Calculated properties

Compound; Case; Theory; Remark; Shortest distance from the molecule's H to the surface's Al [Å]; Height of the precursor's Mo above the undisturbed layer's top heavy atom [Å]; Net Bader charge of the adsorbed molecule [e]
amorphous Al2O3 with 7.2 OH per nm²; "Mo(C6H6)2 adsorbed on a full inhibitor layer of bis(dimethylamino)dimethylsilane (bound by SiMe2(NMe2)2 + H* → SiC4H12N* + C2H7N; 1.8 per nm²), less one molecule per cell,, 1.11 nm² cell"; r²SCAN+rVV10; "one patch of a glass that a learned potential made; the slab has a lower form"; 2.63; -0.2; 0.04